compound  symmetry  case  theory  band-gap energy of the bands employed, from HSE06 with spin-orbit coupling (SOC) [eV]
Sr5As2P6  C2/m  temperature: 600, bands: hse06, carriers: holes, doping: 19  r2SCAN's bands fitted to HSE06's (with spin-orbit coupling)  1.61
Sr3Ga2P4  C2/c  -  r2SCAN's bands fitted to HSE06's (with spin-orbit coupling)  1.76
Lu2TeS2  Immm  -  r2SCAN's bands fitted to HSE06's (with spin-orbit coupling)  2.19
Sb2OSe2  C2/m  -  r2SCAN's bands fitted to HSE06's (with spin-orbit coupling)  1.35
BiZrO4  P-1  -  r2SCAN's bands fitted to HSE06's (with spin-orbit coupling)  2.26
Mg2NF  I41/amd  -  r2SCAN's bands fitted to HSE06's (with spin-orbit coupling)  3.67
W3Se5S  C2/m  temperature: 300, bands: hse06, carriers: holes, doping: 19  r2SCAN's bands fitted to HSE06's (with spin-orbit coupling)  1.37
ZnAlPS  R3m  -  r2SCAN's bands fitted to HSE06's (with spin-orbit coupling)  2.96
Ga4SiSb2Te  I-42m  -  r2SCAN's bands fitted to HSE06's (with spin-orbit coupling)  0.88
TaI2Cl2  Immm  -  r2SCAN's bands fitted to HSE06's (with spin-orbit coupling)  1.89
Ba3W2O9  R-3c  -  r2SCAN's bands fitted to HSE06's (with spin-orbit coupling)  4.98
Na5SiAs3  P21/c  -  r2SCAN's bands fitted to HSE06's (with spin-orbit coupling)  1.56
MgBeTe2  I-42d  -  r2SCAN's bands fitted to HSE06's (with spin-orbit coupling)  2.58
Mg5Se4S  Immm  -  r2SCAN's bands fitted to HSE06's (with spin-orbit coupling)  2.64
In2TeSe4  I4/m  -  r2SCAN's bands fitted to HSE06's (with spin-orbit coupling)  2.05
Zn2VN3  Cmc21  -  r2SCAN's bands fitted to HSE06's (with spin-orbit coupling)  2.34
AuGaTeSe  Cc  -  r2SCAN's bands fitted to HSE06's (with spin-orbit coupling)  1.85
Y4Al4O11  P1  -  r2SCAN's bands fitted to HSE06's (with spin-orbit coupling)  2.77
CaGeTe2  R-3m  temperature: 300, bands: hse06, carriers: electrons, doping: 19  r2SCAN's bands fitted to HSE06's (with spin-orbit coupling)  1.86
2H-LiNbSe2  -  -  r2SCAN's bands fitted to HSE06's (with spin-orbit coupling)  1.00
AgCd2AlTe4  I-42m  -  r2SCAN's bands fitted to HSE06's (with spin-orbit coupling)  1.75
Sc2SeS2  Immm  -  r2SCAN's bands fitted to HSE06's (with spin-orbit coupling)  2.01
Sr3P4  Fdd2  -  r2SCAN's bands fitted to HSE06's (with spin-orbit coupling)  1.52
CdAlAsSe  R3m  -  r2SCAN's bands fitted to HSE06's (with spin-orbit coupling)  2.04